When C6H22Br4N2Sn [P-1] is calculated with HSE06+D3(BJ) (remark: doubtful: it includes the strain energy of another functional's geometry), the formation energy per atom is -0.38 eV atom⁻¹.